{"compound": "Cl-doped Σ9 (221)[1-10] symmetric tilt grain boundary in fcc Rh", "system": "Rh-site substitution, solute areal density 2.31 nm⁻²", "method": "LAK + Landauer transport", "remark": "the same calculation in r2SCAN missed its lab check on pure metals' clean boundaries; may not be converged", "specific resistance added to the clean boundary's [fΩ m²]": 0.062, "specific resistance [fΩ m²]": 0.458, "mean electron reflection probability [%]": 51.1, "Landauer conductance per area [×10¹⁵ S/m²]": 1.114}
{"compound": "dangling bond on a Si atom with two Si-Ge bonds and one Si-Si bond near the interface of a HfO₂/SiO₂ gate stack on Si₀.₇₅Ge₀.₂₅(001) pseudomorphically strained to Si", "system": "0.6 Å into the Si0.75Ge0.25 from interface 4, the lower (001) face of Si0.75Ge0.25 against SiO2, total charge 0, reaction: Si• + HF → Si-F + H", "method": "HSE06", "remark": "one path at one site in one model; a route with other bond changes is lower; the released atom ends up bonded, not free; not checked against measurements", "forward barrier [eV]": 1.71, "reverse barrier [eV]": 1.69}
{"compound": "alpha-quartz GeO₂", "system": "vacancy-vacancy pair (V_Ge–V_O), minimum-energy configuration at every charge state", "method": "DD-r2SCAN", "remark": "the supercell may bias an open shell's anisotropy; not checked against measurements", "lowest principal value of the elastic dipole (positive if it expands the crystal) (charge +1, Fermi level at the valence band top) [eV]": -15.0, "middle principal value of the elastic dipole (positive if it expands the crystal) (charge +1, Fermi level at the valence band top) [eV]": -0.3, "highest principal value of the elastic dipole (positive if it expands the crystal) (charge +1, Fermi level at the valence band top) [eV]": 4.1}
{"compound": "amorphous In-Ga-Zn oxide (In:Ga:Zn = 2:1:1)", "system": "O atom (neighbours Ga at 1.86 Å (which has 4 O), Ga at 1.97 Å (5 O), In at 2.11 Å (6 O); 2.4 Å from the defect) at an O vacancy (charge 0; the missing O was bonded to 2 Ga and 1 Zn; nearest metals Zn at 1.5 Å, Ga at 1.6 Å, Ga at 2.3 Å, Ga at 2.5 Å and Ga at 3.4 Å), 1 eV broadening, energy scale calibrated to ZnO's measured peak", "method": "LAK with a full core hole on r2SCAN geometries", "remark": "not checked against measurements; a learned potential made the glass", "peak cross-section of the O K-edge absorption (1st of 3 peaks) [Mb]": 0.88, "peak cross-section of the O K-edge absorption (2nd of 3 peaks) [Mb]": 0.67, "peak cross-section of the O K-edge absorption (3rd of 3 peaks) [Mb]": 0.45}
{"compound": "8-formula-unit anatase TiO₂ supercell with 6 Ge substituted for Ti", "system": "one SQS realization, zero-stress geometry, s.g. C2/m", "method": "DD-PBE0 on r2SCAN+rVV10 geometries", "remark": "not checked against measurements", "theoretical band gap [eV]": 5.0}
{"compound": "the gas-phase dissociative electron attachment e⁻ + Ru(Me-amd)2 → Ru(Me-amd)⁻ + Me-amd", "system": "Me-amd: N,N'-dimethylacetamidinato", "method": "B2GP-PLYP-D3(BJ)//ωB97X-D3(BJ)", "remark": "not checked against measurements", "thermochemical threshold energy at 0 K [eV]": 4.16}
{"compound": "W", "space_group": "Im-3m, No. 229", "system": "interstitial carbon atom, most favorable position, C 6-fold coordinated by W", "method": "r2SCAN", "shortest C-W distance [Å]": 1.93, "distance of C from the nearest ideal W site [Å]": 1.59}
{"compound": "RuSi", "space_group": "Pm-3m, No. 221", "system": "slip by 1/2[11-1] on the (112) plane", "method": "PBEsol on r2SCAN geometries", "remark": "not checked against measurements; the energy rises all the way to the end", "unstable stacking fault energy (relaxed only along the normal) [mJ/m²]": 1862}
{"compound": "low-density a-InGaZnO₄ (5.53 g/cm³) with interstitial H", "method": "HSE06", "remark": "a learned potential made the glass; not checked against measurements; in r2SCAN it would probably ionise first at some sites", "standard deviation over sites of the lowest single-hop barrier (charge -1, H moves among the metals) [eV]": 0.44}
{"compound": "unsupported (100) slab of rutile TiO₂ (space group P42/mnm) containing 6 cation layers", "system": "2×2 lateral supercell (A = 54 Å²), top and bottom surfaces each carrying 3 HF", "method": "PBEsol on r2SCAN+rVV10 geometries", "remark": "not checked against measurements; sensitive to the arrangement of H", "magnitude of the difference between its faces' vacuum levels [eV]": 0.01}
{"compound": "PH₃ adsorbed on Si(111)-(1×1)-Cl with monolayer Cl termination of the top Si atoms", "system": "associative (non-dissociative) adsorption at 0.87 nm⁻²", "method": "RPBE-D3//r2SCAN+rVV10", "remark": "not checked against measurements", "adsorption energy (negative if bound) [eV]": -0.14}
{"compound": "Nb-segregated Mo(110)/Ru(0001) coincidence interface", "system": "A = 1.05 nm² per solute, coincidence lattice of 15:16 surface meshes, azimuthal rotation 24.7°, Ru strained by 3% and 0.9%", "method": "r2SCAN", "remark": "this method missed its lab check; an idealized interface, with no sites tried inside the Ru", "Rice-Wang change in the work of separation per solute atom (negative if embrittling) (solute on the Mo fracture surface) [eV]": -0.04, "change in the work of separation per area (solute on the Mo fracture surface) [J/m²]": -0.01}
{"compound": "the gas-phase dissociation SnH → Sn + H", "method": "ωB97M-V//ωB97X-D3(BJ)", "remark": "not checked against measurements; an atom's spin-orbit lowering may be too small", "bond dissociation energy at 0 K [eV]": 2.55}
{"compound": "monoclinic HfO2", "space_group": "P21/c", "system": "Ru on Hf's site, charge -3, spin 1/2, about C1 symmetry, nucleus: O with 3 Hf at 2.04 to 2.20 Å and 1 Ru at 2.06 Å, 2.06 Å from the atom with the most spin", "method": "DD-PBE0 on HSE06 geometries", "remark": "this charge is never the stable one", "isotropic ¹⁷O hyperfine coupling a [MHz]": 1.58, "axial ¹⁷O hyperfine coupling b (A∥ = a + 2b) [MHz]": -0.58, "quadrupole coupling eQVzz/h of ¹⁷O [MHz]": -1.51, "net spin on the atom (in its Voronoi cell) [electrons]": 0.004}
{"compound": "amorphous oxide with a metal composition of In:Ga:Zn = 1:1:4", "system": "O atom (bonded to 3 Zn; 3.36 Å from the defect) at an O vacancy (charge 0; the missing O was bonded to 1 In and 3 Zn; nearest metals Zn at 1.5 Å, Zn at 1.7 Å, In at 1.9 Å, Zn at 2.5 Å and Zn at 3.6 Å)", "method": "r2SCAN", "remark": "such values missed their lab check; a learned potential made the glass", "quadrupole coupling C_Q of ¹⁷O [MHz]": 3.84, "field-gradient asymmetry η": 0.38}
{"compound": "CH₃(ads) → CH₂(ads) + H(ads) on HfN(100) with mixed Hf/N termination", "method": "optB88-vdW//rev-vdW-DF2", "remark": "not checked against measurements; the program warned about an electronic state", "reaction energy (each species adsorbed separately) [eV]": 0.63}
{"compound": "gas-phase dissociation SnH3(SMe)⁺ → SnH2(SMe)⁺ + H", "method": "ωB97M-V//ωB97X-D3(BJ)", "remark": "not checked against measurements", "dissociation energy at 0 K [eV]": 1.53}
{"compound": "gaseous CuCp(CO)", "system": "name: carbonyl(cyclopentadienyl)copper", "method": "binary-encounter-Bethe (BEB) theory on Hartree-Fock orbitals with an ωB97M-V threshold", "remark": "not checked against measurements; Hartree-Fock's electronic state may differ from DFT's", "peak total electron-impact ionization cross section [Å²]": 15.4, "electron energy at the peak of the ionization cross section [eV]": 88}
{"compound": "clean (110) facet of Mo", "system": "reaction Ru(tmm)(CO)3 → C7H5O3Ru* + H* (by C-H scission; Ru(tmm)(CO)3 = tricarbonyl(trimethylenemethane)ruthenium) at a full inhibitor layer of ethanol (bound by EtOH → C2H5O* + ½ H2; 5.9 per nm²), at a gas pressure of 10 Pa, in a 1.54 nm² simulation cell", "method": "transition-state theory on r2SCAN+rVV10", "remark": "not checked against measurements; an unconfirmed saddle; assumes that the H is carried off; the inhibitors move aside, over an unknown barrier; with estimated vibrations", "log10 of the net rate per site in s⁻¹, ignoring competing reactions (150 °C)": -0.3, "log10 of the net rate per site in s⁻¹, ignoring competing reactions (250 °C)": -0.9, "log10 of the net rate per site in s⁻¹, ignoring competing reactions (350 °C)": -1.2}
{"compound": "reaction Ru(acac)3* + O* → Ru(acac)2* + CH3C(O)2CHC(CH3)O* on Ru(10-15)", "system": "acac: acetylacetonate", "method": "r2SCAN+rVV10//rev-vdW-DF2", "remark": "the same calculation in rev-vdW-DF2 missed its lab check; the saddle is only one stage's, and another may be higher; the barrier may be far too high, as the path may not begin at the reactant's lowest pose; DFT didn't follow the whole path", "activation barrier from the separately adsorbed reactants [eV]": 2.16}
{"compound": "Si–H cleavage of SiH₃-H by F⁻ (in water)", "system": "with 3 extra explicit water molecules and 1 M etchant, via an associative route", "method": "ωB97M-V/SMD//B3LYP-D4", "remark": "this method missed its lab check", "electronic energy of the reactant complex relative to the separated reactants [kJ/mol]": -14.3, "electronic energy of the first transition state relative to the separated reactants (Si-F forms) [kJ/mol]": 11.1, "electronic energy of the intermediate relative to the separated reactants (adduct) [kJ/mol]": -5.2, "electronic energy of the second transition state relative to the separated reactants (Si-H breaks and H transfer) [kJ/mol]": 64.0, "electronic energy of the product complex relative to the separated reactants [kJ/mol]": -62.1}
{"compound": "adsorbed cyclo[CCCHCHCH] on the Si-terminated TaSi₂(10-12) surface", "method": "r2SCAN+rVV10//rev-vdW-DF2", "remark": "the same calculation in rev-vdW-DF2 missed its lab check; the surface itself rearranges", "formation energy (against CH4(g) and H2(g)) [eV]": 5.97}
{"compound": "2H-MoTe2", "space_group": "P63/mmc", "system": "interstitial P", "method": "DD-RSH-CAM", "remark": "a lower state may be missing; not converged with the cell's size; this method missed its lab check on levels", "zero phonon line (hole capture at charge 0) [eV]": 0.92, "relaxation energy (hole capture at charge 0) [eV]": 0.11, "mean phonon energy (hole capture at charge 0) [meV]": 24, "lower bound on the Huang Rhys factor (hole capture at charge 0)": 4.5, "classical barrier to nonradiative capture (hole capture at charge 0) [eV]": 1.54, "emission peak if radiative (hole capture at charge 0) [eV]": 0.81}
{"compound": "CF₃ adsorbed on the α-cristobalite SiO₂ (101) surface with 2.4 OSiMe3 nm⁻² and 2.4 OH nm⁻²", "system": "coverage 0.61 per nm², reacted: split into C2H3F2 (with CH3 from the surface, unbound) and F (on Si), 1 C-F bond opened", "method": "RPBE-D3//r2SCAN+rVV10", "remark": "not checked against measurements; one of several forms of this termination; other products may be lower", "reactive adsorption energy from the gas (negative if exothermic) [eV]": -2.07}
{"compound": "freestanding (0001)-oriented α-Al₂O₃ (corundum structure, R-3c) film 8 cation layers thick", "system": "top and bottom surfaces each with 1 HCl added per 20 Å², Miller indices of the 4.8 × 4.8 × 13.0 Å cell", "method": "r2SCAN+rVV10", "remark": "not checked against measurements", "mean cation Bader charge in cation layer 1 (counted from the surface, mean of both faces) [e]": 2.49, "mean cation Bader charge in cation layer 2 (counted from the surface, mean of both faces) [e]": 2.52, "mean cation Bader charge in cation layer 3 (counted from the surface, mean of both faces) [e]": 2.52, "mean cation Bader charge in cation layer 4 (counted from the surface, mean of both faces) [e]": 2.52}
{"compound": "decomposition of adsorbed CH₂OH to adsorbed CH₂ and OH over the Mo/N-terminated (001) surface of β-Mo₂N", "method": "rev-vdW-DF2", "C-O distance in the transition state (breaking bond) [Å]": 1.90, "magnitude of the transition state's imaginary frequency (rigid slab) [cm-1]": 409, "net Bader charge on the adsorbate in the transition state [e]": -0.70, "zero-point correction to the forward barrier [eV]": -0.08}
{"compound": "interstitial H in amorphous Ga-Zn oxide (Ga:Zn = 1:5)", "system": "150-atom sample no. 2, Fermi level at the conduction band minimum, against ½H2", "method": "HSE06 (relaxed in HSE06)", "remark": "a learned potential made the glass; the activation energy is too high, to judge by measurements", "lowest formation energy plus long-range migration barrier (charge +1) [eV]": 0.47}
{"compound": "Ti(NH₂)F₃* → TiF₃* + NH₂* on N/Ti-terminated TiN(100)", "method": "RPBE//rev-vdW-DF2", "activation barrier from the adsorbed reactant [eV]": 1.76}
{"compound": "gaseous Y(OAc)3", "method": "PBE0-D3(BJ)", "Y-O distance (centre to ligand) [Å]": 2.282, "intrinsic atomic orbital charge on the central Y [e]": 1.58, "Bader charge on the central Y [e]": 2.32}
{"compound": "bcc-Mo(110)/hcp-Ti(0001)/bcc-Mo(110) trilayer with 2 atomic layers of Ti", "system": "stack given from the bottom up, 15/14/15 in-plane cell matching, maximum strain 0.9%, parallel close-packed rows", "method": "PBEsol + Landauer transport", "remark": "the same calculation in r2SCAN missed its lab check on sharp joins of pure metals; an idealized interface; a layer is distorted or partly rebuilt", "specific resistance [fΩ m²]": 1.35, "mean electron reflection probability [%]": 61.8, "Landauer conductance per area [×10¹⁵ S/m²]": 0.4566}
{"compound": "sublimation 1/2 Al2(NEt2)2(tBu)2H2(s) → AlC8H20N(g)", "system": "molecular crystal, P21/c symmetry, primitive-cell Z = 2, hypothetical structure with the Ga analogue as template", "method": "rev-vdW-DF2", "remark": "this method missed its lab check on differences between like compounds; this functional's sublimation energies depend on the pseudopotentials", "static sublimation energy (no vibrations) [kJ/mol]": 175.5, "sublimation enthalpy at 298 K (estimated as the static energy minus 2RT) [kJ/mol]": 170.5}
{"compound": "dissociative electron attachment to gas-phase Co(O₂CH)₂ forming O₂CH⁻ and Co(O₂CH)", "method": "r2SCAN-D4//ωB97X-D3(BJ)", "remark": "not checked against measurements", "thermochemical threshold energy at 0 K [eV]": 1.39}